DFT results

| Crystal | Case | Functional | Remark | Result |
|---|---|---|---|---|
| Ga-Zn-O in the amorphous phase (Ga:Zn at. ratio 1:1) | O atom (bonded to 1 Ga and 3 Zn; 3.92 Å from the defect) at interstitial H (charge -1; as H on metal; nearest metals Zn at 1.6 Å, Ga at 2.6 Å, Zn at 2.6 Å, Zn at 3.0 Å and Ga at 3.1 Å) | r2SCAN | such values missed their lab check; a learned potential made the glass; usually not the lowest form at this charge | NQCC C_Q for ¹⁷O 4.01 MHz; η (EFG) 0.80 |
| amorphous InGaZnO4 (cooled at 270 K/ps) | O atom (bonded to 1 In, 1 Ga and 1 Zn; 2.59 Å from the defect) at an O vacancy holding one H (charge -1; as H on metal; the missing O was bonded to 1 In, 1 Ga and 2 Zn; nearest metals Ga at 1.9 Å, Zn at 2.1 Å, In at 2.3 Å, Ga at 2.4 Å and Zn at 2.5 Å) | HSE06 on r²SCAN geometries | such values missed their lab check; a learned potential made the glass; metals trap two of the electrons, and in HSE06 such forms are almost never as stable as charge +1 | NQCC C_Q for ¹⁷O 5.08 MHz |
| a-InGaZnO (In:Ga:Zn = 4:2:3) | O atom (neighbours In at 2.16 Å (which has 5 O), In at 2.27 Å (5 O), In at 2.29 Å (6 O), In at 2.38 Å (6 O); 2.02 Å from the defect) at an O vacancy (charge +2; the missing O was bonded to 3 In and 1 Ga; nearest metals In at 2.0 Å, In at 2.4 Å, In at 2.7 Å, Ga at 2.9 Å and In at 3.2 Å) | LAK on r²SCAN geometries | such values missed their lab check; a learned potential made the glass | NQCC C_Q for ¹⁷O 1.38 MHz; η (EFG) 0.06 |
| a-InGaZnO (In:Ga:Zn = 1:2:1) | O atom (bonded to 3 Ga; 1.87 Å from the defect) at interstitial H (charge +1; as a hydroxyl; nearest metals Ga at 2.4 Å, Ga at 2.4 Å, Ga at 2.7 Å, Ga at 2.8 Å and Ga at 3.2 Å) | r2SCAN | such values missed their lab check; a learned potential made the glass; includes a lasting rearrangement of the glass; the sign means little, as η is near 1 | NQCC C_Q for ¹⁷O -4.72 MHz; η (EFG) 0.91 |